Computed values

With GGA-PBEsol, we obtain for tetragonal ordered Al0.5In0.5N (space group No. 123) a formation energy per atom of -0.35 eV/atom. With PBE+D3(BJ), we obtain for trigonal ordered Mg0.5Cd0.25Zn0.25O (space group No. 156) (P3m1-ordered, unlike-pair fraction 10%) (remark: doubtful: it includes the strain energy of another functional's geometry) a formation energy per atom of -1.97 eV/atom. With PET-OMat-S (machine-learned potential), we obtain for hexagonal AlB3N4 (space group No. 187) (remark: doubtful: it includes the strain energy of another functional's geometry) a formation energy per atom of -0.62 eV/atom. Calculations on hexagonal Au4AgSb (space group No. 187) with GGA-PBEsol yield a formation energy per atom of 0.03 eV/atom.